crystal, symmetry, system, method, remark, result
La3Ni4Ga2(010) surface, C2/m, 6.3 Å thick, GGA-PBEsol, -, density of states N(E) averaged over approximately EF ± 0.2 eV 0.929 states/eV per atom
Pd5Ag4, I4/mmm, "neutral Pd vacancy (next to 6 Ag and 6 Pd), 27-atom cell", HSE06 hybrid DFT, -, density of states N(E) averaged over approximately EF ± 0.4 eV 0.395 states/eV per atom
AlGaSbAs, Cmmm, -, HSE06 hybrid DFT, -, formation energy from the elements -0.31 eV atom⁻¹
Li2HgSnS3Te, Cm, -, HSE06 hybrid DFT, -, calculated Eg 1.86 eV
IrPd3Al4, R3, "Pt atom occupying an Ir lattice site (PtIr), 1 of 4 replaced", optB88-vdW, -, density of states N(E) averaged over approximately EF ± 0.4 eV 0.359 states/eV per atom
HfSe3, P21/m, "Au atom occupying a Se lattice site (AuSe) (site 1 of 3), 1 of 24 replaced", r²SCAN+D3(BJ), -, lattice constant a 5.303 Å; b lattice parameter 3.721 Å; length of lattice vector c 9.459 Å; avg. dopant–NN distance 2.468 Å; volume change per atom -1.959 %
MgCd2Zn2Se5, R3m, "neutral missing Se atom (VSe) (next to 1 Cd and 3 Mg), 40-atom supercell, referenced to the pure elements", HSE06 hybrid DFT, doubtful: it includes the strain energy of another functional's geometry, energy of formation 3.71 eV
IrCuO4, I41md, -, MACE-MPA-0 (machine-learned potential), -, bulk modulus 175 GPa
Ru2Co3NiAl6, Pmmm, "neutral Al vacancy (next to 6 Al, 4 Co and 4 Ru), 24-atom cell", GGA-PBEsol, -, density of states N(E) averaged over approximately EF ± 0.4 eV 0.703 states/eV per atom
Nb3Mo3AgAl, R3, "neutral Nb-on-Mo antisite, 32-atom cell, from the pure elements", PET-MAD-S 1.6 (machine-learned potential), -, energy of formation -0.04 eV
In2GaPSb2, P3m1, "(11-20) surface, 6.5 Å film", r2SCAN meta-GGA, -, specific surface energy 0.53 J m⁻²
MoGeO4(110) surface, I41md, 6.8 Å thick, r2SCAN meta-GGA, -, E_vac − E_CBM 4.87 eV
NiCuTe4, P2/m, -, mBEEF, -, density of states N(E) averaged over approximately EF ± 0.4 eV 0.538 states/eV per atom
TiTa2Mo3, P4/mmm, "neutral missing Ta atom (VTa), cell size N_atoms = 24", GGA-PBEsol, -, density of states N(E) averaged over approximately EF ± 0.4 eV 1.115 states/eV per atom
Mg2GaGe, P21/m, -, PET-MAD-S 1.6 (machine-learned potential), -, volume per atom 19.6 Å3/atom
Ag2HfCl6, -, "neutral missing Ag atom (VAg) in a sheet, 36-atom supercell, referenced to the pure elements", r²SCAN+D3(BJ), doubtful: it includes the strain energy of another functional's geometry, energy of formation 1.10 eV
Sb2SSeTe, -, free-standing 2D crystal, GGA-PBEsol, -, ionization potential 5.08 eV
TaWS4, P-6m2, "neutral missing S atom (VS) (next to 3 W), 24-atom supercell, referenced to the pure elements", LAK, doubtful: it includes the strain energy of another functional's geometry, energy of formation 3.31 eV
RbAgI2(100) surface, I-4m2, 6.7 Å thick, HSE06 hybrid DFT, doubtful: the cell's symmetry or starting geometry may have kept it from a lower structure, E_vac − E_CBM 2.26 eV
SnSbTe3, P21/m, -, optPBE-vdW, -, density of states N(E) averaged over approximately EF ± 0.2 eV 0.482 states/eV per atom
La2CoPd3Ge4, P4mm, "Ca substituting for La (18-fold site), 1 in 8", MACE-MPA-0 (machine-learned potential), -, substitutional energy 0.87 eV
Ir2Rh3, P21/m, "(010) surface, 3.8 Å film", r²SCAN+SOC, doubtful: it includes the strain energy of another functional's geometry, specific surface energy 2.81 J m⁻²
Y2MnGa3(10-10) surface, P63/mmc, 14.3 Å thick, r²SCAN+rVV10, doubtful: it includes the strain energy of another functional's geometry, specific surface energy 1.32 J m⁻²
Sc10Ga3As3, P-62m, -, DFT-LDA, "doubtful: the average over energy may be far from the value at the Fermi level itself, and can even change the other way", density of states N(E) averaged over approximately EF ± 0.4 eV 0.786 states/eV per atom